First-principles data

r2SCAN run on HfN (space group Fm-3m, #225), substitutional tin on the nitrogen site, rich limits set by the pure elements or spontaneous vacancies, ignoring other compounds (remark: not checked against measurements) finished: solution energy (Hf-rich, Sn from bulk Sn) = 7.64 eV, solution energy (N-rich, Sn from bulk Sn) = 8.52 eV
r2SCAN run on rock salt GaN with Be on 12.5% of the cation sites and Hf on 12.5% of the cation sites, stress-free, one quasi-random Ga36Be6Hf6N48 cell (remark: the same calculation in r2SCAN+rVV10 missed its lab check) finished: energy relative to the wurtzite phase = 660.5 meV per formula unit
optB88-vdW//rev-vdW-DF2 run on reaction Ir(cod)(Cp)* → Ir(cyclo[CCH2CH2CHCHCH2CH2CH])(Cp)* + H* on Ir(211) precovered with 7.7 NH per nm², 1.82 nm² cell, cod: 1,5-cyclooctadiene (remark: the same calculation in rev-vdW-DF2 missed its lab check on clean surfaces' barriers; an adsorbate's ring lies on the surface, and has nearly left its metal) finished: activation barrier from the adsorbed reactant = 0.88 eV
RPBE run on diffusion of Si along the Rh(111)–TaN(0001) coincidence boundary, with Ta-terminated WC-type TaN, matched at 16:13 surface cells, rotated by 13.9°, TaN strained by 1.5% and 1.5% (remark: the same calculation in r2SCAN missed its lab check; an idealized interface; may depend on the cell's width; metastable, as the host can rebuild around the defect) finished: segregation energy from its most stable site in bulk Rh (negative if bound) = -0.02 eV
ωB97M-V/SMD//B3LYP-D4 run on NH3-assisted hydrolysis of the Si–H bond of the silicon cluster model Si(SiH3)2(OH)-H in aqueous solution, 3 further explicit waters, etchant at 1 mol/L, associative path (remark: this method missed its lab check; rough, as its top isn't a saddle) finished: gas-phase electronic part of the Gibbs energy barrier at 25 °C = 26.2 kJ/mol, continuum solvation part of the Gibbs energy barrier at 25 °C = -8.3 kJ/mol, zero-point part of the Gibbs energy barrier at 25 °C = -1.9 kJ/mol, thermal enthalpy part of the Gibbs energy barrier at 25 °C = -2.7 kJ/mol, entropic (-TΔS) part of the Gibbs energy barrier at 25 °C = 59.3 kJ/mol
LC-ωPBE-D3(BJ)/SMD//B3LYP-D4 run on aqueous cleavage of the Ge-Ge bond of GeH-Ge at a corner of a ten-atom cage cut from germanium and capped with H, as on a (111) face (a cluster model of germanium) by water, 3 further explicit waters, in pure water, direct path with no adduct (remark: this method missed its lab check; no saddle was found, so a constrained structure stands in for it) finished: Gibbs energy of the first transition state relative to the separated reactants (Ge-O forms and Ge-Ge breaks, 25 °C) = 185.9 kJ/mol
ωB97X-D3(BJ) run on gaseous CoCl2(AsH3)⁻, triplet, in loosely held pieces, anion of: (arsine)dichlorocobalt finished: zero-point energy = 0.690 eV, lowest harmonic wavenumber = 18 cm-1, highest harmonic wavenumber = 2292 cm-1
r2SCAN+rVV10 with HSE06 band edges run on ordered Ga0.5Al0.5Sb (space group P-4m2, #115), interstitial ruthenium atom, an ordered alloy (remark: a lower state may be missing; spin-orbit coupling matters here, and is left out; less sure for a partly filled d or f shell; a charge may not be stable) finished: transition level above valence band (+2/+1) = 0.03 eV, transition level below conduction band (+2/+1) = 1.06 eV, transition level above valence band (+1/0) = 0.23 eV, transition level below conduction band (+1/0) = 0.87 eV
HSE06 run on β-Ga2O3, substitutional tin on the gallium site next to the oxygen vacancy, on the Ga site with 6 O neighbours at a mean 2.00 Å and the O site with 4 Ga neighbours at a mean 2.01 Å, net spin 1 μB at charge +2 and 0 μB at charge +1, in a metastable form at charge +2 and +1 (remark: one charge is never the lowest (negative U); the pair isn't bound at some charges; the host also self-traps holes; such values missed their lab check) finished: emission width at 0 K (hole capture at charge +1) = 0.50 eV
r2SCAN+rVV10 run on ordered Mg0.5Zn0.5Se (space group P-4m2, #115), substitutional silver on the zinc site, an ordered alloy finished: Bader charge of the Ag atom (defect charge -1) = 0.29 e
transition-state theory on RPBE with r2SCAN+rVV10's prefactor run on one tungsten adatom on a 1×1 commensurate iridium overlayer two atomic layers thick on Ru(0001) (remark: not checked against measurements; the added element's arrangement is assumed) finished: rate per path of hopping in the easiest direction (25 °C) = 14 s⁻¹, rate per path of hopping in the easiest direction (100 °C) = 2700 s⁻¹, rate per path of hopping in the easiest direction (250 °C) = 1.1e+06 s⁻¹, rate per path of hopping in the easiest direction (400 °C) = 3e+07 s⁻¹
RPBE-D3//r2SCAN+rVV10 run on iPrOH adsorbed on Ge(100)-(2×1), with one OH and one H on each dimer, and every OH on the same side of the row, coverage 0.78 per nm², intact (remark: not checked against measurements) finished: adsorption energy (negative if bound) = -0.75 eV